Computed values

H-covered GaN(0001)-2×2 with N adatoms, neutral O atom on N's site, 1.05 nm² cell by HSE06-D3(BJ)//r2SCAN+rVV10 (remark: r2SCAN+rVV10 missed its lab check; includes a rearrangement of the surface; the polar slab has an unscreened field) → segregation energy from the sixth atomic layer to an adatom's place (negative if favourable) -0.72 eV
bare Si(111)-(2×2) surface with adatoms, neutral P atom on Si's site, 1.54 nm² cell by HSE06-D3(BJ)//r2SCAN+rVV10 (remark: r2SCAN+rVV10 missed its lab check) → segregation energy from the sixth atomic layer to an adatom's place (negative if favourable) -0.17 eV, segregation energy from the sixth atomic layer to the top atomic layer (a site that bears an adatom) (negative if favourable) -0.32 eV, segregation energy from the sixth atomic layer to the top atomic layer (a threefold site) (negative if favourable) -1.15 eV, E(layer 2) − E(layer 6) -0.47 eV, ΔE_seg from layer 6 to layer 3, negative when the atom prefers layer 3 -0.38 eV
clean GaN(000-1)-2×2 with Ga adatoms, neutral Be atom on Ga's site, 1.05 nm² cell by HSE06-D3(BJ)//r2SCAN+rVV10 (remark: r2SCAN+rVV10 missed its lab check; its electronic state is in doubt; may include the trapping of the dopant's carrier; the polar slab has an unscreened field) → segregation energy from the sixth atomic layer to an adatom's place (negative if favourable) -2.39 eV, E(layer 2) − E(layer 6) -1.74 eV, fourth-layer segregation energy, referenced to the sixth layer, negative if favourable -0.84 eV
clean Ge(111)-2×2 with adatoms, neutral As atom on Ge's site, 1.66 nm² cell by rev-vdW-DF2//r2SCAN+rVV10 (remark: r2SCAN+rVV10 missed its lab check) → segregation energy from the sixth atomic layer to an adatom's place (negative if favourable) -0.34 eV, segregation energy from the sixth atomic layer to the top atomic layer (a threefold site) (negative if favourable) -0.83 eV, E(layer 2) − E(layer 6) -0.53 eV, ΔE_seg from layer 6 to layer 3, negative when the atom prefers layer 3 -0.20 eV
bare Si(111)-(2×2) surface with adatoms, neutral Ge atom on Si's site, 1.54 nm² cell by rev-vdW-DF2//r2SCAN+rVV10 (remark: r2SCAN+rVV10 missed its lab check) → segregation energy from the sixth atomic layer to an adatom's place (negative if favourable) -0.41 eV, segregation energy from the sixth atomic layer to the top atomic layer (a site that bears an adatom) (negative if favourable) -0.17 eV, segregation energy from the sixth atomic layer to the top atomic layer (a threefold site) (negative if favourable) -0.35 eV, E(layer 2) − E(layer 6) -0.06 eV, ΔE_seg from layer 6 to layer 3, negative when the atom prefers layer 3 -0.03 eV